Computed values

Q: What does r2SCAN+rVV10 give for the reaction pyrrole → C4H4N* + H* (by C-H scission, with the H going to the surface's N) on bare TiN(100) (1.16 nm² cell) (remark: its electronic state is in doubt)?
A: The length of the H-N bond created by the reaction, measured in the product is 1.04 angstrom.

Task: estimate the r2SCAN+rVV10 result for the reaction Mo(C6H6)* + H2 → MoH(C6H6)* + H* (with that H on an atom that held the fragment, with further changes of bonds) on amorphous Si3N4 with 4.3 NH2 and 4.3 NH per nm², carrying the product of Mo(C6H6)2 → Mo(C6H6)* + C6H6 (in-plane cell area 1.16 nm²) (remark: its edge-sharing tetrahedra may be unusually reactive; one patch of a glass that a learned potential made; other bonds change too; the precursor's own reaction is doubtful; the slab has a lower form).
Answer: length of the H-N bond created by the reaction, measured in the product 1.03 angstrom and length of the Mo-H bond created by the reaction, measured in the product 1.73 angstrom